{"compound": "CuNiPtZn(110) surface", "space_group": "Pmm2", "system": "6.5 Å thick layer", "method": "PET-OMat-S (machine-learned potential)", "surface formation energy [J/m^2]": 1.36}
{"compound": "alpha-GeS", "system": "two-dimensional structure, 3-layer slab", "method": "rev-vdW-DF2", "cleavage energy [J/m^2]": 0.49}
{"compound": "MgIn", "space_group": "P4/mmm", "system": "(110) surface, 4.6 Å film", "method": "LDA", "remark": "doubtful: it includes the strain energy of another functional's geometry", "surface formation energy [J/m^2]": 0.71}
{"compound": "AlGaP2", "space_group": "Pm", "method": "PBE", "remark": "doubtful: it includes the strain energy of another functional's geometry", "formation energy [eV per atom]": -0.52}
{"compound": "D03-ordered CoFe3(110) surface", "system": "4.0 Å thick layer", "method": "PBE", "net spin moment [μ_B/atom]": 2.51}
{"compound": "zinc-blende GaSb(110) surface", "space_group": "F-43m", "system": "8.6 Å thick layer", "method": "PBE", "theoretical direct gap Eg,dir [eV]": 1.038, "measured": "bulk GaSb (zinc blende, F-43m): band gap 0.73 eV (300 K, direct)"}
{"compound": "rutile O2Sn", "space_group": "P4_2/mnm", "system": "Cl on the O site (Cl(O)), on 1 of 16 sublattice sites", "method": "SCAN", "theoretical widest gap in the density of states around EF [eV]": 0.990, "theoretical E_gap (HOMO-LUMO) [eV]": 0.000, "measured": "undoped O2Sn (rutile, P42/mnm): band gap 3.5 eV"}
{"compound": "Ge3Si2Sn", "space_group": "I-4m2", "system": "C on the Ge site (C(Ge)) (next to 4 Si), 6.67% C-doped", "method": "PBEsol", "cell length a [Å]": 3.980, "c [Å]": 17.03, "average distance from the dopant site to its 4 nearest neighbors [Å]": 1.997, "volumetric strain based on volume per atom [%]": -4.628}
{"compound": "TiSnSe4", "space_group": "P2/m", "method": "PBE+D3(BJ)", "cell length a [Å]": 5.823, "b-axis length [Å]": 3.641, "c [Å]": 6.606, "density ρ [g/cm^3]": 5.719, "mean nearest-neighbour distance [Å]": 2.596, "cell angle beta (conventional cell) [degrees]": 90.28}
{"compound": "TaNbC2", "space_group": "P-6m2", "method": "PBE", "formation energy [eV per atom]": -0.53}
{"compound": "zinc-blende AlAs", "space_group": "F-43m", "system": "Si on the As site (Si(As)), on 1 of 27 sublattice sites", "method": "r2SCAN+rVV10", "remark": "doubtful: it includes the strain energy of another functional's geometry", "substitution energy E_sub [eV]": 2.54}
{"compound": "GeSi7(010) surface", "space_group": "Cmm2", "system": "14.2 Å slab, dangling bonds saturated with H", "method": "PBE", "theoretical energy band gap [eV]": 0.49}